Calculated properties

| Crystal | Space group | System | Theory | Remark | Result |
|---|---|---|---|---|---|
| wurtzite AlN | P63mc | C on N's site next to Zn on Al's site, charge -1, spin 1/2, about C3v symmetry, nucleus: Al with 4 N at 1.85 to 1.90 Å, 3.74 Å from the atom with the most spin, mean of 6 alike | PBEsol on HSE06 geometries | - | ²⁷Al quadrupolar coupling constant -3.80 MHz; ∫(ρ↑ − ρ↓) dV over the atom's Voronoi cell 0.000 electrons |
| theta-Al2O3 | - | vacancy–hafnium defect pair (VAl–HfAl), charge 0, spin 1, on the Al site with 4 O at a mean 1.77 Å and the Al site with 4 O at a mean 1.77 Å, about Cs symmetry, nucleus: Al with 4 O at 1.74 to 1.79 Å, 1.79 Å from the atom with the most spin, mean of 2 alike | HSE06 | the ground state is unsure | ²⁷Al quadrupolar coupling constant -7.01 MHz; quadrupolar asymmetry parameter ηQ 0.22; ∫(ρ↑ − ρ↓) dV over the atom's Voronoi cell -0.002 electrons; site-projected net spin of s character (PAW sphere) -0.003 electrons; PAW-sphere p spin population of the atom -0.005 electrons; Nd↑ − Nd↓ in the atom's PAW sphere 0.002 electrons |